Task: estimate the HSE06 on r2SCAN geometries result for an O atom (bonded to 4 In; 2.61 Å from the defect) at interstitial H (charge +1; as a hydroxyl; nearest metals In at 2.5 Å, In at 2.6 Å, In at 2.7 Å, In at 2.8 Å and In at 3.0 Å) in non-crystalline In2O3 (remark: such values missed their lab check; a learned potential made the glass).
Answer: ¹⁷O quadrupole coupling C_Q (eQV_zz/h) 2.63 MHz